tetragonal Ba2Zn4InGe3 (barium zinc indium germanide) [No. 115]; r2SCAN; imaginary part of the interband dielectric function at 3 eV: 20; imaginary part of the interband dielectric function at 5 eV: 6.0
Cm2Br3 [C2/m]; HSE06; calculated min. direct gap: 1.20 eV; calculated band gap in the presence of spin-orbit coupling: 1.09 eV
orthorhombic Mg-Au-Bi compound Mg5Au2Bi2 [No. 64]; r2SCAN; imaginary part of the interband dielectric function at 0.5 eV: 109; imaginary part of the interband dielectric function at 0.75 eV: 64; imaginary part of the interband dielectric function at 1 eV: 40; imaginary part of the interband dielectric function at 1.25 eV: 39; imaginary part of the interband dielectric function at 1.5 eV: 35; imaginary part of the interband dielectric function at 2 eV: 29
rhombohedral Mg-Rh-In compound MgRh3In3 [No. 166]; r2SCAN; lightness (L*): 82; CIELAB a* (+ red, − green): -2; CIELAB b* (+ yellow, − blue): 9; chroma in the CIE L*a*b* colour space: 9